First-principles data

According to DFT-r2SCAN, orthorhombic Pb4CdSeTe4 (Imm2, #44) has a conduction-band effective mass of 0.24 m_e. At the DFT-r2SCAN level, tetragonal Cu2KRbC4 (P-4m2, #115) shows a conduction-band effective mass of 0.42 m_e.